DFT results

Calculations on a two-dimensional (2D) nanosheet of orthorhombic GeO in Imm2, no. 44 (4 layers) with MVS yield an electron affinity χ of 3.38 eV. With LDA, we obtain for the (110) surface of Ba2Bi2S5 in C2/m (9.7 Å film) an electron affinity χ of 2.74 eV. Calculations on the (110) surface of tetragonal NaAgC2 in P4/mmm, no. 123 (13.1 Å film) with PBEsol+D3 yield an electron affinity χ of 3.84 eV. With HSE06, we obtain for the (11-20) surface of trigonal LaIrSbO6 in P312, no. 149 (5.3 Å film) an electron affinity χ of 4.56 eV. With PBEsol, we obtain for the (11-20) surface of Ra2AsI in R-3m (9.8 Å film) an electron affinity χ of 2.17 eV. With PBEsol, we obtain for the (100) surface of tetragonal Tl2PtCl5Br in I4mm, no. 107 (13.8 Å film) an electron affinity χ of 5.42 eV. Calculations on a two-dimensional (2D) nanosheet of triclinic Sb2SeTe2 in P-1, no. 2 (2 layers) with rev-vdW-DF2 yield an electron affinity χ of 4.73 eV. Calculations on the (010) surface of orthorhombic La3ScO6 in Amm2, no. 38 (18.7 Å film) with HSE12s+SOC yield an electron affinity χ of 1.58 eV. Calculations on the (010) surface of monoclinic Tl5F3Br2 in C2/m, no. 12 (8.6 Å film) with LDA yield an electron affinity χ of 2.94 eV. Calculations on a two-dimensional (2D) nanosheet of monoclinic ordered W0.5Mo0.5O3 in Pm, no. 6 (2 layers) with HSE06@PBE (remark: doubtful) yield an electron affinity χ of 7.54 eV. With optB88-vdW, we obtain for the (001) surface of orthorhombic BaCdO2 in Pnma, no. 62 (6.0 Å film) an electron affinity χ of 3.22 eV. With r2SCAN, we obtain for the (110) surface of orthorhombic NaBi3O4Br2 in Amm2, no. 38 (3.9 Å film) an electron affinity χ of 2.75 eV.